β-gallium oxide (#12), complex of substitutional carbon on the oxygen site and substitutional germanium on the gallium site, charge 0, spin 1/2, on the Ga site with 4 O at a mean 1.84 Å and the O site with 3 Ga at a mean 1.87 Å, about C1 symmetry, nucleus: Ge with 3 O at 1.79 to 1.81 Å and 1 C at 1.83 Å, part of the defect, 1.83 Å from the atom with the most spin | PBEsol on HSE06 geometries (remark: the isotropic part lacks core polarization) | a_iso(⁷³Ge): 27.1 MHz | uniaxial part (A∥ − A_iso)/2 of the Ge-73 hyperfine tensor: -1.41 MHz